DFT results

crystal	space group	theory	remark	net magnetization [μB/atom]
Mn3Cr2Si3O12	Ia-3d	r2SCAN+U	-	1.05
pentamagnesium digallide	Ibam	DFT (r2SCAN)	-	0.00
polar orthorhombic zirconium dioxide	-	PBE0	-	0.00
germanium diarsenide	Pbam	r2SCAN+rVV10	-	0.00
orthorhombic lanthanum dititanate	Cmc2₁	hybrid DFT (HSE06)	-	0.00
Nd₃CdO	Pm3̄m	DFT (r2SCAN)	4f moments left out	0.00
Tb2MnC4	Ibam	DFT (r2SCAN)	4f moments left out	0.00
sodium aluminate	Pna2₁	r2SCAN+rVV10	-	0.00
Sr8Sb4OF2	I4/mmm	r2SCAN+rVV10	-	0.00
AgCuCdSnS₄	I4̄	DFT (r2SCAN)	-	0.00
CdBe₄Te₅	I4̄	HSEsol	-	0.00
Mg₂InPN₄	Pc	HSE06+D3	-	0.00